Computed values

| crystal | case | theory | remark | result |
|---|---|---|---|---|
| the reaction CH3N(C)CH2* → CH3N(C)CH* + H* on Co(0001) | - | rev-vdW-DF2 | - | stretched C-H bond length in the TS geometry (bond breaking) 1.64 Å; abs(ν_imag) at the TS, rigid slab 829 cm^-1; net adsorbate charge at the transition state from Bader analysis -0.73 e; ΔZPE‡ (forward) -0.17 eV |
| an O vacancy in amorphous In-Zn oxide (In:Zn = 1:3) | 153-atom sample no. 6 | HSE06 (relaxed in HSE06) | a learned potential made the glass; not checked against measurements; corrected for the glass's own relaxation | percolation threshold energy for long-range hopping above the most stable site, charge state +2 1.52 eV |
| 2H-molybdenum diselenide | As_Mo, each chemical potential set to the energy per atom of the pure element | rev-vdW-DF2 with HSE06 band edges | not checked against measurements | defect formation energy E^f for a mid-gap Fermi level 4.29 eV; stable charge state q at midgap E_F -1 e |
| Pd-for-Se substitution in suspended single-layer penta-PdSe2 | - | rev-vdW-DF2 | not checked against measurements | formation energy when neutral (from fcc Pd and solid Se) 1.95 eV; energy of formation when neutral, selenium-rich environment 2.33 eV; energy of formation when neutral, palladium-rich environment 1.76 eV |
| zinc(II) oxide | Zn_i-N_O, +2 charge state, S = 1/2, symmetry close to C1 | HSE06 | - | summed spin population Σρ(N) 0.73 electrons; summed spin population Σρ(O) 0.18 electrons; summed spin population Σρ(Zn) 0.09 electrons |
| AlH(CH3)2 on Al-terminated RuAl(100) with 22.3 Ru atoms per nm² preadsorbed | in-plane cell area 1.07 nm² | rev-vdW-DF2 | a bond is so stretched that an adsorbate may be little more than its pieces; the program warned about an electronic state; an adsorbed state may be short-lived; it may split as it lands; the layer is metastable | net atoms-in-molecules (AIM) charge of the adsorbate 0.75 e; work-function difference between the surface with and without the adsorbate -0.74 eV; highest adsorbate normal-mode frequency (harmonic approximation) 3040 cm^-1 |
| silicon | N_i, at the chemical-potential limit giving the lowest formation energy, Δμ(N) = -2.23 eV (elemental reference) | r2SCAN with HSE06 band edges | a lower state may be missing; not checked against measurements | formation energy in the +1 charge state with the Fermi level at the valence band maximum 3.05 eV; formation energy in the 0 charge state with the Fermi level at the valence band maximum 3.55 eV; formation energy in the -1 charge state with the Fermi level at the valence band maximum 4.44 eV; defect formation energy E^f for a mid-gap Fermi level 3.55 eV |
| a-InGaZnO (In:Ga:Zn = 1:3:2) | O vacancy (charge +1; the missing O was bonded to 2 Ga and 2 Zn; nearest metals Zn at 1.6 Å, Ga at 1.8 Å, Ga at 2.3 Å, Zn at 2.4 Å and Ga at 3.4 Å) | LAK on r2SCAN geometries | not checked against measurements; a learned potential made the glass; this form is never the stable one in HSE06 | standard deviation of the complete electron paramagnetic resonance line shape from hyperfine coupling to indium, gallium and hydrogen nuclei 93.4 mT; standard deviation of the full EPR spectrum due to In, Ga and H hyperfine splittings excluding the largest-contributing nucleus 6.0 mT; fractional spin participation ratio in a supercell of approximately 170 atoms 0.040 |
| polar orthorhombic (Pca21) ZrO2 with Co on 6.25% of the cation sites and compensating vacancies on 3.12% of the O sites | zero stress, single Zr30Co2O62 SQS, homogeneous polarization switching via Pbcm, O ions crossing the cation planes | r2SCAN+rVV10 | - | volume per cation site at the transition state 33.20 Å3; computed bandgap (at the transition state) 1.89 eV |
| gas-phase reaction TiHCl3 → TiCl2 + HCl | - | ωB97M-V//PBE0-D3(BJ) | not checked against measurements; spin-contaminated; the products need a change of spin | ΔH‡ (298 K), one step 199.0 kJ/mol; single-step Gibbs free energy barrier at 298 K and 1 bar 192 kJ/mol; single-step Gibbs free energy barrier at 500 K and 1 bar 189 kJ/mol; single-step Gibbs free energy barrier at 700 K and 1 bar 186 kJ/mol |
| a-InGaZnO4 model prepared by cooling at 270 K/ps | O atom (bonded to 2 In, 1 Ga and 1 Zn; 3.41 Å from the defect) at interstitial H (charge +1; as a hydroxyl; nearest metals In at 2.4 Å, In at 2.6 Å, Zn at 2.8 Å, Zn at 2.8 Å and Ga at 2.8 Å) | LAK on r2SCAN geometries | such values missed their lab check; a learned potential made the glass | ¹⁷O NMR quadrupolar coupling parameter C_Q 2.94 MHz |
| amorphous Ga-Zn-O with Ga:Zn = 5:1 | Zn atom (bonded to 4 O; 3.14 Å from the defect) at an O vacancy holding two H (charge +2; as one H on metal and a hydroxyl; the missing O was bonded to 3 Ga; nearest metals Ga at 1.8 Å, Ga at 1.9 Å, Ga at 2.2 Å, Ga at 3.4 Å and Ga at 3.7 Å) | r²SCAN | not checked against measurements; a learned potential made the glass; without the cell's charged background, about 0.2 eV higher per unit of positive charge; with the core hole its sign may differ | Zn 1s binding energy shift without final-state effects, relative to the Zn average in the defect-free film 0.54 eV; ΔE_B(Zn 1s, initial state) with respect to the same site in the defect-free cell 0.23 eV |